According to vdW-DF-cx, tetragonal YCu4Zn2 in I4/mmm has an electronic DOS in a window of about ±0.2 eV centered on the Fermi energy of 0.470 states/eV per atom.
According to r2SCAN, the (11-20) surface of Pd2NiSb6 in P-31m (13.2 Å film) has an electronic DOS in a window of about ±0.2 eV centered on the Fermi energy of 0.389 states/eV per atom.